Calculated properties

Compound, Space group, Functional, Result
LuCuSn, P63mc, DFT-r2SCAN, elastic tensor component C11 175 GPa; elastic tensor component C12 67.4 GPa; elastic tensor component C13 44.8 GPa; elastic tensor component C33 143 GPa; elastic tensor component C44 71.8 GPa
AuAg3F12, P-1, DFT-r2SCAN, elastic tensor component C11 35.0 GPa; elastic tensor component C12 29.2 GPa; elastic tensor component C13 2.6 GPa; elastic tensor component C22 51.5 GPa; elastic tensor component C23 8.5 GPa; elastic tensor component C33 68.6 GPa
Zn6YSr2, P6/mmm, DFT-r2SCAN, elastic tensor component C11 84.3 GPa; elastic tensor component C12 43.4 GPa; elastic tensor component C13 37.4 GPa; elastic tensor component C33 48.9 GPa; elastic tensor component C44 21.5 GPa
SnMnCu2Te2S2, C2, DFT-r2SCAN, elastic tensor component C11 86.6 GPa; elastic tensor component C12 48.8 GPa; elastic tensor component C13 39.6 GPa; elastic tensor component C22 74.8 GPa; elastic tensor component C23 50.2 GPa; elastic tensor component C33 87.5 GPa
γ-selenium dioxide, -, r2SCAN+rVV10, elastic tensor component C11 146 GPa; elastic tensor component C12 13.9 GPa; elastic tensor component C13 8.7 GPa; elastic tensor component C22 55.3 GPa; elastic tensor component C23 22.7 GPa; elastic tensor component C33 31.3 GPa
NASICON-type Na3Sc2P3O12, Cc, DFT-r2SCAN, elastic tensor component C44 45.7 GPa; elastic tensor component C55 62.9 GPa; elastic tensor component C66 53.3 GPa; elastic tensor component C15 14.2 GPa; elastic tensor component C25 -7.2 GPa; elastic tensor component C35 6.3 GPa
BaPd3Rh4O12, Im-3, DFT-r2SCAN, elastic tensor component C11 346 GPa; elastic tensor component C12 167 GPa; elastic tensor component C44 80.3 GPa
V3CrO8, Cm, r2SCAN+U, elastic tensor component C44 56.5 GPa; elastic tensor component C55 59.0 GPa; elastic tensor component C66 56.4 GPa; elastic tensor component C15 2.4 GPa; elastic tensor component C25 -1.6 GPa; elastic tensor component C35 9.8 GPa